{"formula": "monoclinic gallium oxide", "case": "Mo-for-Ga substitution (Mo(Ga)), Ga site in a shell of 4 O, mean radius 1.84 Å, charge states +3 and +2 with net moments of 0 μB and 1 μB respectively, the +2 state being metastable", "xc": "HISS + one-dimensional multiphonon theory with HSE06 coupling", "remark": "other routes probably dominate; such values missed their lab check badly, and real capture can be far faster", "σ_n(T = 300 K) for direct multiphonon capture of an electron at a defect of charge +3 [cm²]": 2.7e-21}
{"formula": "wurtzite GaN", "sg": "P63mc", "case": "Mg on Ga's site next to interstitial Be, in its lowest form at each charge", "xc": "r²SCAN", "remark": "not checked against measurements", "V_rel (q = +1, E_F = VBM) [Å³]": 7.9, "trace of the relaxation volume tensor for q = +1, E_F at the CBM [Å³]": 13.6, "change in formation energy per unit tensile biaxial strain in the (001) plane for charge state +1 with the Fermi level at the valence band maximum [meV/%]": -115, "strain sensitivity of the defect formation energy under [100] uniaxial tensile stress, signed minimum over orientations (q = +1, Fermi level at VBM) [meV/%]": -48, "max ∂E_form/∂ε for [100] uniaxial stress, tension positive, maximum taken over orientations, charge state q = +1, ε_F = VBM [meV/%]": -21}
{"formula": "vanadium nitride", "sg": "P-6m2, no. 187", "case": "Ga diffusion via vacancies, substituting for V, as a complex with a vacant V site", "xc": "RPBE on r2SCAN geometries", "remark": "not checked against measurements; a structure wasn't relaxed in its final electronic state; activation energies built on it missed their lab check", "activation energy for migration within the (001) plane [eV]": 2.49, "upper bound on the barrier to 3D long-range migration, E_m [eV]": 2.85, "highest transition-state energy among the impurity hops, referenced to the ground-state impurity–vacancy complex [eV]": 0.88}
{"formula": "amorphous In-Zn oxide (In:Zn = 5:1)", "case": "Zn atom (neighbours O at 1.98, 1.98, 2.00 and 2.04 Å; nearest metal In at 3.10 Å; 2.34 Å from the defect) at interstitial H (charge +1; as a hydroxyl; nearest metals Zn at 2.3 Å, Zn at 2.3 Å, In at 2.5 Å, In at 2.6 Å and In at 2.7 Å)", "xc": "HSE06 on r2SCAN geometries", "remark": "such values missed their lab check; a learned potential made the glass", "⁶⁷Zn NQCC (C_Q) [MHz]": -17.3, "quadrupole asymmetry parameter η": 0.24}
{"formula": "amorphous GaZnO_x (Ga/Zn = 1/1)", "case": "O atom (bonded to 2 Ga and 1 Zn; 2.74 Å from the defect) at interstitial H (charge +1; as a hydroxyl; nearest metals Ga at 2.4 Å, Zn at 2.4 Å, Ga at 3.0 Å, Zn at 3.1 Å and Zn at 3.5 Å)", "xc": "HSE06 on r2SCAN geometries", "remark": "such values missed their lab check; a learned potential made the glass", "¹⁷O quadrupolar coupling constant C_Q [MHz]": 3.59}
{"formula": "α-alumina", "sg": "R-3c, no. 167", "case": "defect pair of a Hf-for-Al substitution and a Zr-for-Al substitution (Hf(Al)–Zr(Al)), charge -2, atom: O with 2 Al at 1.73 to 1.78 Å, 1 Hf at 2.11 Å and 1 Zr at 2.13 Å, 2.1 Å from the defect", "xc": "HSE06 ΔSCF on r2SCAN geometries", "remark": "such values missed their lab check", "O 1s core-level shift relative to the perfect crystal [eV]": -1.82}
{"formula": "hydrogen interstitial (H_i) in the vicinity of the monolayer MoS2/a-SiO2 interface", "case": "0.4 Å from interface 1 on the monolayer MoS2 side, q = +1: bonded to 1 O, q = -1: bonded to 1 S", "xc": "r2SCAN+rVV10", "remark": "one site in one model; a metastable level in HSE06; includes a wider rearrangement of the stack; its depth differs with its charge; the same calculation in HSE06 missed its lab check", "thermodynamic charge transition level ε(+1/0) relative to the valence band maximum of monolayer MoS2 [eV]": 1.55}
{"formula": "an extra La atom in borosilicate glass with four B to 15 Si", "case": "charge +1, mean over cells", "xc": "r²SCAN", "remark": "not checked against measurements; the glass is a bond-switching model; a lower path may be missing; an electronic state is unsure", "ΔE‡ for 10 Å migration from the lowest-energy site [eV]": 2.35}
{"formula": "nitrogen at the coincidence-lattice interface between the (001) faces of Mo and TiN", "case": "interfacial solute density of one atom per 0.79 nm², 8:9 surface cells in coincidence at 45°, TiN side strained by -0.7% and -0.7%", "xc": "r²SCAN", "remark": "this method missed its lab check; an idealized interface, with no sites tried inside the TiN", "Rice-Wang ΔW_sep per solute, solute retained on the cleaved Mo surface (< 0 embrittling) [eV]": -1.21, "ΔW_sep (solute on the Mo fracture surface) [J m⁻²]": -0.24}
{"formula": "2H-aluminum nitride", "case": "defect pair of an O-for-N substitution and an Y-for-Al substitution (O(N)–Y(Al)), net charge -1, C1 with pseudo-Cs symmetry", "xc": "RPBE at r2SCAN's lattice", "average O–Al bond length over 2 bonds to the defect O [Å]": 1.774}
{"formula": "amorphous InGaO_x (In/Ga = 1/1)", "case": "In atom (neighbours O at 2.01, 2.08, 2.24 and 2.30 Å; nearest metal Ga at 2.82 Å; 2.66 Å from the defect) with the most spin in its sphere at an O vacancy holding one H (charge 0; as H on metal; the missing O was bonded to 1 In and 2 Ga; nearest metals Ga at 2.0 Å, Ga at 2.3 Å, In at 2.4 Å, In at 2.7 Å and In at 3.5 Å)", "xc": "HSE06 on r2SCAN geometries", "remark": "not checked against measurements; a learned potential made the glass; this method's Ga and In couplings were 30 to 70% too small in two measured radicals; the isotropic part lacks core polarization; this form is never the stable one in HSE06", "isotropic hyperfine parameter a for In-115 [MHz]": 2937, "principal ¹¹⁵In hyperfine coupling constant of least magnitude [MHz]": 2848, "A_mid(¹¹⁵In) (hyperfine principal value of intermediate magnitude) [MHz]": 2855, "principal ¹¹⁵In hyperfine coupling constant of greatest magnitude [MHz]": 3110}
{"formula": "HCOOH* → HCOO* + H*, Ir(111), 2.5 Me-amd nm⁻² precoverage", "case": "1.61 nm² cell, Me-amd: N,N'-dimethylacetamidinate", "xc": "optB88-vdW//rev-vdW-DF2", "remark": "the same calculation in rev-vdW-DF2 missed its lab check on clean surfaces' barriers; the barrier may be too high, as the path starts above the reactants' lowest state; any barrier to entering the layer is left out", "transition-state level on the energy profile, with the gas-phase reactant as zero [eV]": -0.54}
{"formula": "orthorhombic Hf0.5Zr0.5O2(100) on amorphous SiO2", "case": "Hf atom (bonded to 5 O at 1.94 to 2.16 Å; 2.3 Å from the defect's centre; 1.1 Å into the orthorhombic Hf0.5Zr0.5O2 from the interface) at an O vacancy (charge 0; 0.6 Å into the amorphous SiO2 from the interface) in a stack", "xc": "PBEsol ΔSCF on HSE06 geometries", "remark": "atoms' shifts narrowly missed their lab check; one small model of the interface; the alloy is an ordered stand-in; includes a wider rearrangement of the stack; the frozen core made Hf's shifts 21% too large in test molecules", "XPS binding-energy shift of Hf 4f from the same atom's defect-free value [eV]": -0.45, "initial-state part of the defect-induced Hf 4f BE shift (same atom, with vs. without the defect) [eV]": -0.51, "final-state component of the Hf 4f CLS vs. the same atom in the defect-free cell [eV]": 0.06}
{"formula": "adsorbate-free monoclinic HfO2(-111)", "case": "band of the antisymmetric C-H stretch of CH3 bonded to N (the highest in wavenumber of 3 such; 2 modes per cell) at the reacting site after the step SiMe2(NMe2)2 → SiMe2(NMe2)* + NMe2*, supercell cross-section 1.3 nm²", "xc": "r2SCAN+rVV10", "remark": "such values missed their lab check in r2SCAN+rVV10; the product may have lower forms", "minimum harmonic wavenumber among the band's modes [cm^-1]": 3117, "harmonic wavenumber of the highest mode in the band [cm^-1]": 3147}
{"formula": "amorphous Ga-Zn oxide (Ga:Zn = 1:2)", "case": "O atom (neighbours Ga at 1.86 Å (which has 4 O), Zn at 1.95 Å (4 O), Zn at 1.97 Å (4 O), Zn at 2.20 Å (4 O)), defect-free, quenched sample 2, 1 eV broadening, energy scale calibrated to ZnO's measured peak", "xc": "LAK with a full core hole on r2SCAN geometries", "remark": "not checked against measurements; a learned potential made the glass", "X-ray absorption cross-section σ at O K-edge peak 1 of 3 [Mb]": 1.12, "X-ray absorption cross-section σ at the 2nd of 3 O K-edge peaks [Mb]": 0.92, "O K-edge absorption cross section at the 3rd of 3 peaks [Mb]": 0.62}
{"formula": "bond scission in adsorbed CHCCHC to give 2 CHC* on Rh(100)", "xc": "harmonic transition-state theory on RPBE//rev-vdW-DF2", "decadic logarithm of the forward rate coefficient in s⁻¹ at 200 °C": 3.8, "decadic logarithm of the forward rate coefficient in s⁻¹ at 300 °C": 5.5, "decadic logarithm of the forward rate coefficient in s⁻¹ at 400 °C": 6.7, "common logarithm of the rate constant of the back reaction in s⁻¹ per site, at 300 °C and unit coverages": 2.2}
{"formula": "rock-salt MgO with 2 Zr and 4 Li on Mg sites in a 16-formula-unit supercell", "case": "lowest-energy configuration found, zero stress, space group C2/m, pseudocubic axes with a ≤ b ≤ c", "xc": "LDA", "remark": "the same calculation in r2SCAN+rVV10 missed its lab check", "soft-mode frequency along the a axis [cm^-1]": 249, "soft-mode frequency ω_s in the b direction [cm^-1]": 364, "frequency of the soft mode polarized along c [cm^-1]": 364, "fractional soft-mode contribution to ε_ion along a": 0.17, "soft-mode fraction of the ionic dielectric constant along b": 0.13, "soft-mode fraction of the ionic dielectric tensor component ε_ion,cc": 0.13}
{"formula": "Mo(CH2CHCH2)Cp(CO)2 adsorbed on Mo(321) precovered with 10.8 O per nm²", "case": "cell cross-section 1.67 nm^2", "xc": "r2SCAN+rVV10//rev-vdW-DF2", "remark": "the same calculation in rev-vdW-DF2 missed its lab check on clean surfaces; an adsorbed state may be short-lived; it may split as it lands; an adsorbate's ring lies on the surface, and has nearly left its metal; it binds differently on the clean surface", "ΔE_ads relative to the clean surface (positive = weaker adsorption) [eV]": 5.32}
{"formula": "amorphous In-Ga-Zn oxide (In:Ga:Zn = 2:1:2)", "case": "O atom (neighbours Ga at 1.84 Å (which has 4 O), Zn at 2.00 Å (4 O), Zn at 2.07 Å (3 O), Zn at 2.28 Å (4 O); 2.63 Å from the defect) at interstitial H (charge -1; as H on metal; nearest metals Zn at 1.7 Å, Zn at 1.7 Å, In at 3.2 Å, In at 3.2 Å and Zn at 3.5 Å)", "xc": "HSE06 ΔSCF on r2SCAN geometries", "remark": "not checked against measurements; a learned potential made the glass; usually not the lowest form at this charge; without the cell's charged background, about 0.2 eV higher per unit of positive charge", "E_B(O 1s) − ⟨E_B(O 1s, defect-free film)⟩ [eV]": -0.44}
{"formula": "the aqueous cleavage of the Si-Si bond of SiH3-SiH3 (a cluster model of silicon) by OH⁻", "case": "4 further explicit waters, etchant at 1 mol/L, associative path", "xc": "B3LYP-D4/C-PCM", "remark": "this method missed its lab check", "increase in Gibbs energy at 25 °C across the pair of points setting the barrier in ωB97M-V [kJ/mol]": 54.6}
{"formula": "silanol-terminated SiO2 (α-cristobalite, (101) face) with 4.9 single ≡Si–OH sites per nm²", "case": "C atom (in a molecule with no bond to the surface; bonded to H and 2 C; one of 2 alike) of intact adsorbed Pd(acac)2, adsorbed at an areal density of 0.61/nm²", "xc": "PBEsol ΔSCF on r2SCAN+rVV10 geometries", "remark": "its lab check passed, but had no case like this", "BE(C 1s) relative to E_vac of the surface prior to adsorption (single-line experimental calibration) [eV]": 290.06}
{"formula": "S_N substitutional at a three-Ga-backed N dangling-bond site near a Si3N4/polar-face GaN interface", "case": "at a depth of 1.1 Å in GaN, measured from interface 2 between its N face (000-1) and Si3N4", "xc": "HSE06", "remark": "one site in one model; not checked against measurements", "passivation reaction energy (negative if exothermic) exchanging atoms with orthorhombic S8 and N2 molecules (Fermi level at mid-gap of GaN) [eV]": -1.90}
{"formula": "ordered Hf0.5Zr0.5O2", "sg": "Pc, no. 7", "case": "Rh-for-Hf substitution (Rh(Hf)), overall spin moment 1 μB when the defect charge is -2, 0 μB when it is -3, metastable arrangement when it is -3", "xc": "HISS", "remark": "a lower electronic state was found; such values missed their lab check", "relaxation energy in charge state -2, from the equilibrium geometry of charge state -3 [eV]": 1.39, "relaxation energy in charge state -3, from the equilibrium geometry of charge state -2 [eV]": 1.41}
{"formula": "amorphous In-Ga-Zn oxide (In:Ga:Zn = 1:2:1)", "case": "metal with a share of the trapped electrons at interstitial H (charge -1; with two electrons trapped on metals)", "xc": "r2SCAN ΔSCF", "remark": "not checked against measurements; a learned potential made the glass; some sites may ionize in a larger cell; some sites include a lasting rearrangement of the glass; most sites are probably less stable than at charge +1", "1-standard-deviation spread of the Zn 2p XPS chemical shift over the 10 sites at which that atom is zinc [eV]": 0.30}
{"formula": "bare monoclinic ZrO2(-111) substrate", "case": "ordered monolayer of the phosphonic acid C11H23O3P (R-PO(OH)2 → RPO3H* + H*, R = undec-10-enyl, H* on a surface anion), surface density 2.25 molecules per nm², 1 in each cell", "xc": "r2SCAN+rVV10 on rev-vdW-DF2 geometries", "remark": "this kind of calculation missed its lab check; such changes were mostly too negative; protons moved, so the layer isn't quite the equation's product", "work function shift ΔΦ on coating (vacuum-level step, excluding band bending) [eV]": -0.83}
{"formula": "clean Co(0001)", "case": "C atom (in CH3Al; bonded to 3 H and Al) of reacted AlHMe2 (split into CH3Al (on Co), H (on Co) and CH3 (on Co)), adsorbed at an areal density of 1.19/nm²", "xc": "PBEsol ΔSCF on r2SCAN+rVV10 geometries", "remark": "its lab check passed, but had no case like this; other products may be lower; the hole is probably overscreened in this small cell", "E_B(C 1s) (E_F = 0, calibrated to one experimental line) [eV]": 283.73}
{"formula": "amorphous InZnO_x (In/Zn = 1/5)", "case": "Zn atom (bonded to 4 O; to 5 O without the defect; 2.31 Å from the defect) at an O vacancy (charge 0; the missing O was bonded to 2 In and 2 Zn; nearest metals Zn at 1.7 Å, In at 1.9 Å, In at 2.3 Å, Zn at 2.3 Å and Zn at 2.9 Å)", "xc": "LAK on r2SCAN geometries", "remark": "such values missed their lab check; a learned potential made the glass; it may ionize in a larger cell", "⁶⁷Zn NQCC (C_Q) [MHz]": 14.0}
{"formula": "divanadium nitride", "sg": "P-31m, no. 162", "case": "Pd diffusion via vacancies, substituting for V, as a complex with a vacant V site", "xc": "r²SCAN", "Q_Bader(Pd), lowest-energy state [e]": -0.21, "magnetic moment of Pd in the lowest-energy state [μB]": 0, "relaxation volume in the lowest-energy state [Å³]": 0.3, "nearest palladium-nitrogen separation in the lowest-energy state [Å]": 2.03}
{"formula": "rupture of the Si–N linkage of Si(CH3)2(NH2)-NHSiH3 (a molecular model of SiCN) on attack by HF together with H3PO4 in water", "case": "3 extra explicit H2O, [preassociated etchant] = 1 M, associative mechanism", "xc": "r2SCAN-D4/SMD//B3LYP-D4", "remark": "this method missed its lab check; the change with temperature is unreliable; ωB97M-V's Si-N barriers are far below those from measured etch rates", "base-10 logarithm of the per-bond Eyring rate in s⁻¹ at 80 °C and a pre-associated etchant concentration of 1 mol L⁻¹": 8.0, "base-10 logarithm of the per-bond Eyring rate in s⁻¹ at 160 °C and a pre-associated etchant concentration of 1 mol L⁻¹": 8.9}
{"formula": "P21/c HfO2 with 6.25% of the cations replaced by Lu, charge-balanced by O vacancies at 1.56% site concentration", "case": "film constrained in plane to the (001) net of the polar phase, biaxially strained by -2%, own lowest-energy orientation, alloy modeled by one Hf30Lu2O63 SQS", "xc": "HSE06 on r2SCAN+rVV10 geometries", "remark": "not checked against measurements", "total energy difference with respect to the Pca2_1 ferroelectric film [meV per formula unit]": -46.6}
{"formula": "wurtzite-structure AlN containing 8.33 at.% beryllium and 8.33 at.% hafnium relative to total cations", "case": "zero stress, single Al40Be4Hf4N48 SQS, homogeneous polarization switching via the nonpolar h-BN-like phase", "xc": "LDA", "remark": "not checked against measurements", "polarization switching barrier [meV per formula unit]": 141.1, "ΔE between final and initial polarization states, E_final − E_initial, with dopants kept on their original sites [meV per formula unit]": -5.7, "half the switched polarization along c [μC/cm2]": 127.6}
{"formula": "initial intermediate of water attack, assisted by H3PO4, on the Si-N bond in Si(OH)3-N(CH3)SiH3, a cluster model for SiCN, in aqueous solution", "case": "3 further explicit waters, etchant at 1 mol/L, associative path; at this point: adduct", "xc": "ωB97M-V/SMD//B3LYP-D4", "Si(central)–N(leaving) Wiberg index": 0.43, "IAO net charge q(Si) of the central atom [e]": 1.84, "leaving-nitrogen IAO charge [e]": -0.78}